First-principles data

Crystal; Space group; System; Method; Remark; Result
magnesium interstitial in amorphous hydrogenated silicon, 10 at.% hydrogen; -; charge q = 0, average of all cells; HSE06 on r²SCAN geometries; "not checked against measurements; a learned potential made the glass; a saddle is unconfirmed; may be too low, as a lower state was found"; diffusion barrier for 10 Å of travel starting at the global-minimum site 2.13 eV
a stack of MoSe2, WSe2 and MoSe2 (bottom to top) in AbA CaC AbA stacking; -; sites lettered from the bottom, anions in capitals, strained to a common lattice; HSE06 on r²SCAN+rVV10 geometries; not checked against measurements; "zone-center VBM energy with the top-side vacuum level set to zero -5.405 eV; fraction of the VBM state localized on layer 1 from the bottom 18 %; fraction of the VBM state localized on layer 2 from the bottom 64 %; fraction of the VBM state localized on layer 3 from the bottom 18 %; energy of the conduction band bottom at K with the top-side vacuum level set to zero -3.816 eV; CBM weight on layer 1 from the bottom 50 %"
the reaction (Cp)* → cyclo[CCHCHCHCH]* + H* on Si-terminated CoSi2(111) precovered with 16.1 Si per nm²; -; 1.12 nm² cell; optB88-vdW//rev-vdW-DF2; not checked against measurements; reaction energy with each species adsorbed separately 0.29 eV
amorphous Ga2O3; -; O atom (bonded to 3 Ga at 1.83 to 1.93 Å), defect-free, quenched sample 3; HSE06 on r²SCAN geometries; "such values missed their lab check; a learned potential made the glass"; ¹⁷O QCC (C_Q) 5.74 MHz
bare Mo(110) surface; -; "MoO2Cl2 adsorbed on a full inhibitor layer of butanoic acid (bound by nPrCOOH → C4H7O* + O* + ½ H2; 3.9 per nm²), 1.54 nm² surface unit cell"; rev-vdW-DF2//r²SCAN+rVV10; "not checked against measurements; it binds more strongly between the inhibitors; the inhibitors move aside, over an unknown barrier"; molecular adsorption energy, E(surface + molecule) − E(surface) − E(molecule) -0.89 eV
bare NiAl(110); -; "surface Al atom (bonded to 6 Ni and 2 Al, and to O of the adsorbate; 0.2 Å above the adsorbate-free surface's top heavy atom) beside intact adsorbed EtCOOH, coverage 1.08 per nm²"; r²SCAN+rVV10; -; "minimum Al–Ni bond length 2.51 angstrom; length of the longest aluminum–nickel bond 2.69 angstrom; smallest bonded Al–Al distance 2.87 angstrom; maximum Al–Al bond length 2.89 angstrom; Al–O bond length to the adsorbate 1.92 angstrom"
bare α-Al2O3(0001); -; "I atom (in I3Si; bonded to Si, and to Al of the surface; one of 2 alike) of reacted SiI4 (split into I3Si (on Al and O) and I (on Al)), coverage 0.73 per nm²"; r²SCAN ΔSCF on r²SCAN+rVV10 geometries; "not checked against measurements; other products may be lower"; "chemical shift ΔEb of the iodine 3d5/2 binding energy relative to iodine bonded to silicon in SiI4 vapour -0.53 eV; initial-state part of BE(I 3d5/2) − BE(3d5/2 of Si-bonded I in SiI4 gas) 0.35 eV; screening contribution to the I 3d5/2 binding energy shift with respect to I bound to Si in gaseous SiI4 -0.88 eV"
non-crystalline InGaZnO4; -; O atom (bonded to 2 Ga and 1 Zn at 1.82 to 2.20 Å), sample 6, generated by quenching, no defect introduced; HSE06 on r²SCAN geometries; "such values missed their lab check; a learned potential made the glass"; ¹⁷O QCC (C_Q) 5.80 MHz
polar orthorhombic ZrO2 (space group 29) with cation-site Y at 6.25% and compensating O vacancies on 1.56% of the O sublattice; -; (001) layer biaxially strained by 0%, one Zr30Y2O63 quasirandom cell, no configurational averaging; r²SCAN+rVV10; -; "mean BEC of Y 3.99 e; mean BEC of Zr 5.34 e; mean BEC of O -2.67 e"
amorphous Ga-Zn oxide (Ga:Zn = 2:1); -; "O atom (bonded to 2 Ga and 1 Zn; to 3 Ga and 1 Zn without the defect; 2.71 Å from the defect) at interstitial H (charge -1; as H on metal; nearest metals Ga at 1.6 Å, Ga at 2.1 Å, Ga at 2.9 Å, Zn at 3.1 Å and Zn at 3.2 Å)"; LAK on r²SCAN geometries; "such values missed their lab check; a learned potential made the glass; usually not the lowest form at this charge; includes a lasting rearrangement of the glass"; ¹⁷O QCC (C_Q) 2.70 MHz
polar orthorhombic (Pca21) ZrO2 with In on 6.25% of the cation sites and Ta on 6.25% of the cation sites; -; stress-free, one quasi-random Zr28In2Ta2O64 cell, uniform polarization reversal with the polar and spacer layers swapping roles; GGA-PBEsol; not checked against measurements; "ΔE between final and initial polarization states, E_final − E_initial, with dopants kept on their original sites 1.3 meV per formula unit; spontaneous polarisation along c, taken as half the switched charge 54.1 μC/cm2"
tetragonal (P42/nmc) ZrO2 with C on 3.12% of the cation sites; -; stress-free, one quasi-random Zr31CO64 cell; r²SCAN+rVV10; "not checked against measurements; the cell is held, and may deform if free"; average high-frequency dielectric constant ε∞ 5.03
dissociation of adsorbed N2O into adsorbed NO and N on Ir(111); -; -; harmonic transition-state theory on RPBE//rev-vdW-DF2; -; "300 °C reverse rate constant per site at unit coverages, log10(k/s⁻¹) 0.4; log10 of the reaction probability per incident gas molecule at 300 °C -8.3"
bare anatase TiO2(101); -; ordered monolayer of the phosphonic acid C18H39O3P (R-PO(OH)2 → RPO3H* + H*, R = octadecyl, H* on a surface anion), 2.58 molecules per nm², 1 per cell; r²SCAN+rVV10 on rev-vdW-DF2 geometries; not checked against measurements; reaction energy per molecule relative to the uncoated surface and gas-phase molecules (negative = favorable) -3.95 eV
gaseous HfCpF3; -; name: (cyclopentadienyl)trifluorohafnium; PBE0-D3(BJ)//ωB97X-D3(BJ); "not checked against measurements; the ion is at best metastable; a dipole-bound anion wouldn't show in this basis"; adiabatic electron affinity (AEA) -0.11 eV
gas-phase dissociation nBuOH → CH3CH2CH2CH2O + H; -; parent molecule: 1-butanol; B2GP-PLYP-D3(BJ)//ωB97X-D3(BJ); not checked against measurements; bond dissociation energy D_0 4.31 eV
the aqueous oxidation of the Si-Ge bond of SiH(GeH3)(SiH3)-GeH3 (a cluster model of SiGe) by peracetic acid; -; 3 further explicit waters, etchant at 1 mol/L, one-step oxidation; r²SCAN-D4/SMD//B3LYP-D4; this method missed its lab check; "ΔG(separated reactants → reactant complex) at 25 °C 24.9 kJ mol⁻¹; Gibbs energy of the transition state relative to the separated reactants (Si-O forms, Ge-O forms, Si-Ge breaks, O-O breaks and H transfer, 25 °C) 79.3 kJ/mol; Gibbs free energy change from the separated reactants to the product complex at 25 °C -373.3 kJ mol⁻¹"
the gas-phase dissociation ZrFCl⁺ → ZrCl⁺ + F; -; -; ωB97M-V//ωB97X-D3(BJ); not checked against measurements; dissociation energy (T = 0 K) 6.21 eV
bare Ru(0001) surface; -; "reaction Ru(EtCp)2 → C14H17Ru* + H* (by C-H scission; Ru(EtCp)2 = bis(ethylcyclopentadienyl)ruthenium) at a full inhibitor layer of hexafluoroacetylacetone (enol) (bound by Hhfac → C5HO2F6* + ½ H2; 2.5 per nm²), in-plane cell area 1.57 nm², pressure of the gas 10 Pa"; transition-state theory on optB88-vdW//r²SCAN+rVV10; "not checked against measurements; the inhibitors move aside, over an unknown barrier; with estimated vibrations"; "activation energy for reaction out of the adsorbed state from the Arrhenius equation at 250 °C 0.69 eV; log10 of the rate constant from the adsorbed state in s⁻¹ at 250 °C 6.2; log10 of the rate constant of the reverse reaction in s⁻¹ at 250 °C 7.3; base-10 logarithm of the reactive sticking coefficient, 250 °C -4.3"
polar orthorhombic (Pca21) HfO2 with Ce on 6.25% of the cation sites; -; (111) film at -2% biaxial strain, one quasi-random Hf30Ce2O64 cell, single domain, axis 1 the long one and 3 along the polarization as counted from fluorite; GGA-PBEsol; not checked against measurements; effective d33 of a film clamped by its substrate, along the film normal -3.19 pm/V
TiN; Fm-3m; Ni on N's site, rich limits set by the pure elements or spontaneous vacancies, ignoring other compounds; optB86b-vdW on r²SCAN geometries; not checked against measurements; "heat of solution of bulk nickel at the Ti-rich limit 2.39 eV; heat of solution of bulk nickel at the N-rich limit 4.91 eV"
gas-phase dissociation Mg(NEt2)(OH)⁺ → Mg(OH)⁺ + NEt2; -; -; ωB97M-V//ωB97X-D3(BJ); not checked against measurements; dissociation energy (T = 0 K) 3.19 eV
Al3Ta; I4/mmm; randomly placed Ta vacancies, D022 structure, 6.2 per 100 lattice sites, or 25% of the Ta sites; r²SCAN on PBEsol geometries; -; electronic density of states at the Fermi energy, N(EF) 0.25 states/(eV atom)
cubic indium(III) arsenide; #216; As-site C (C_As); DD-RSH-CAM + a hydrogenic model with r²SCAN's band mass; "spin-orbit coupling matters here, and is left out; this method missed its lab check"; "acceptor ionization energy (0/-) 0.02 eV; acceptor level (0/-) below Ec 0.51 eV"